Formula  Space group  Case  Functional  CBM depth below vacuum [eV]
Ba2Cu(OH)6 (barium hexahydroxocuprate(II))  P21/c  (001) slab, terminated by half a layer of H over O, from the bulk band edges  DFT (r2SCAN)  2.08
Tl4Si5O12  C2/c  (11-1) surface, ending in Tl (out of TlSi) over O, O, 2 O, Si (out of TlSi) and Tl, from the bulk band edges  hybrid DFT (HSE06)  2.09
(100)-oriented CuScSnSeS2 surface  Cmcm  terminated by CuScSnSeS2 over CuScSnSeS2, from the bulk band edges  DFT (r2SCAN)  4.16
(100)-oriented cubic perovskite calcium titanium oxide surface  -  terminated by CaO over TiO2, from the bulk band edges  hybrid DFT (HSE06)  1.88
(101)-oriented ordered CuGa0.5Al0.5Te2 surface  I-4  terminated by Cu over Te, Cu, Te and Ga, from the bulk band edges  hybrid DFT (HSE06)  3.61
(110)-oriented SrSnGeO5 surface  C2/c  terminated by O over Sr, from the bulk band edges  DFT (r2SCAN)  4.38
BaZn2V2O8  P-3  (10-10) surface, ending in half a plane of Ba over O, from the bulk band edges  DFT (r2SCAN)  2.70
(20-1)-oriented Sc2Si9B36C surface  Cm  terminated by 2 Sc over Si, from the bulk band edges  DFT (r2SCAN)  4.06